Within r2SCAN+rVV10, an antiparallel bilayer of SnS2 in AbC CbA stacking (under a vertical pressure of 1 GPa, sites lettered from the bottom, anions in capitals) (remark: not checked against measurements) is found to have an energy (enthalpy) with respect to AbC AcB stacking of 123.76 meV per unit cell and a perpendicular distance between facing atomic planes of neighbouring layers of 3.582 Å.
wz-ZnO with Hf and compensating vacancies on 4.17% and 4.17% of the cation lattice sites, respectively (zero stress, single Zn₄₄Hf₂O₄₈ SQS, monodomain state) was studied in HSE (remark: the same calculation in r2SCAN+rVV10 missed its lab check), where its piezoelectric charge coefficient (d33) equals 11.5 pm/V, its piezoelectric charge coefficient (d31) equals -5.3 pm/V, its piezoelectric charge coefficient (d15) equals -10.2 pm/V and its d33,f (clamped film, along c) equals 4.89 pm/V.
A C atom (bonded to 3 H and C; one of 3 alike) of intact adsorbed GaEt3 on amorphous HfO₂ surface with OH at an areal density of 6.7 nm⁻² (coverage = 0.84/nm2) was studied in r2SCAN ΔSCF on r2SCAN+rVV10 geometries (remark: not checked against measurements; one small patch, and a learned potential made the glass), where its ΔBE(C 1s) vs. C bonded to 3 H and C in GaEt3(g) equals -1.51 eV, its initial-state part of the C 1s shift (relative to C bonded to 3 H and C in gaseous GaEt3) equals -0.47 eV and its final-state (screening) part of the C 1s shift (relative to C bonded to 3 H and C in gaseous GaEt3) equals -1.04 eV.
Within PBEsol ΔSCF on r2SCAN+rVV10 geometries, a C atom (bonded to O and 2 C, and to O of the surface) of intact adsorbed acetylacetone (enol) on Ir(111) slab with a p(2×2) array of O adatoms in threefold fcc positions (¼ monolayer) (coverage = 0.98/nm2) (remark: not checked against measurements; a bond of the surface opens) is found to have a core-level C 1s binding-energy shift (relative to C bonded to O and 2 C in gaseous Hacac, 1.31, 1.38 and 1.49 Å from its heavy neighbours, after adding the adsorbate-free surface's work function) of -0.40 eV.
the gas-phase ion-pair dissociation e⁻ + NH₂ → NH⁺ + H⁻ + e⁻ was studied in CCSD(T)//ωB97X-D3(BJ) (remark: not checked against measurements; a ground state's spin is unsure; spin-contaminated), where its thermochemical threshold E_th(0 K) equals 16.70 eV.
Within rev-vdW-DF2 with HSE06 band edges, interstitial Cl in α-Al2O3 (R-3c) (with the pure elements as reservoirs) (remark: a lower state may be missing; the guest may have taken a host atom's site; not checked against measurements) is found to have a ΔH_f (E_F = E_VBM + E_g/2) of 9.33 eV and a ground-state defect charge for E_F − E_V = E_g/2 of -1 e.
A vacancy–Te defect pair (V_Si–Te_Si) in diamond cubic silicon (charge +1, spin 1/2, about Cs symmetry, nucleus: Si with 3 Si at 2.34 Å, with the most spin) was studied in HSE (remark: the isotropic part lacks core polarization), where its isotropic part of the ²⁹Si hyperfine tensor equals -287 MHz and its ²⁹Si anisotropic hyperfine parameter b (with A∥ = a + 2b) equals -56.9 MHz.
cleavage of the Mg(SH)–SH bond in gas-phase Mg(SH)₂ was studied in ωB97M-V//ωB97X-D3(BJ) (remark: not checked against measurements), where its bond dissociation energy (BDE) at 0 K equals 3.62 eV.